Mg$_3$Zr$_3$N in Fd$\bar{3}$m by r²SCAN → bulk modulus B$_0$ 96 GPa
C6H10MnN8O in P-1 by r2SCAN+rVV10 → bulk modulus B$_0$ 19 GPa
Ca$_5$In$_2$ in Ibam by r²SCAN → bulk modulus B$_0$ 28 GPa
Y2Co2Te in P63/mmc by r²SCAN → bulk modulus B$_0$ 83 GPa